Computed values

Calculations on C8H9NSe (P-1, triclinic) ((001) in-plane biaxial strain of +0.75%) with HSEsol yield a mean electron mass of 1.30 m_e.

Calculations on Pd6CoSi7 (P4/mmm, tetragonal) with PBEsol yield an elastic constant C33 of 211.5 GPa, an elastic constant C44 of 45.84 GPa, a Poisson's ratio (Hill average) of 0.410, a longitudinal speed of sound in a polycrystal of 5.364 km/s, a transverse speed of sound in a polycrystal of 2.099 km/s and an elastic Debye temperature of 298.9 K.

Calculations on NbMoC2 (P-62m, hexagonal) with HSE06 yield a theoretical band gap of 0.00 eV.

With MACE-MPA-0 (machine-learned potential), we obtain for Ta3V2Mo4 (P-3m1, trigonal) an elastic constant C44 of 104.3 GPa, a Poisson's ratio (Hill average) of 0.371, a longitudinal speed of sound in a polycrystal of 5.514 km/s, a transverse speed of sound in a polycrystal of 2.500 km/s and an elastic Debye temperature of 332.4 K.

Calculations on Ag2SiS3 (P21/c) (+1% uniaxial strain along [010]) with CHGNet 0.3.0 (machine-learned potential) yield a volume of 22.4 Å³/atom.

Calculations on Sr2Au2AsSb (P3m1, trigonal) (constrained to the Ca2Au2AsSb lattice) with HSE06 yield a density of states within about 0.2 eV of the Fermi level of 0.019 states/eV per atom.

With PET-OMat-S (machine-learned potential), we obtain for In2Al5As4Sb3 (R3m, rhombohedral) (uniaxial [0001] strain of -0.75%) an energy relative to the unstrained cell of 0.476 meV/atom and a uniaxial stress, positive in tension of -0.708 GPa.

With r²SCAN+D3(BJ), we obtain for Hf2ReS3Se3 (Cm, monoclinic) a shortest distance from S to its first shell of neighbours of 2.423 Å and a longest distance from S to its first shell of neighbours of 2.603 Å.

Calculations on HfW2S8 (P-3m1) with rev-vdW-DF2 yield a theoretical smallest direct gap of 0.827 eV.

With LDA, we obtain for cubic TaC a density of states within about 0.2 eV of the Fermi level of 0.318 states/eV per atom and a mean Fermi velocity of 9.368 10⁵ m/s.

With r2SCAN, we obtain for Ni6CoSi7 (P4/mmm, tetragonal) a density of states within about 0.4 eV of the Fermi level of 0.335 states/eV per atom.

With rev-vdW-DF2, we obtain for Mg2CdI6 (C2/m, monoclinic) (external pressure of 4 GPa) a hole mass (harmonic mean over directions) of 0.778 m_e.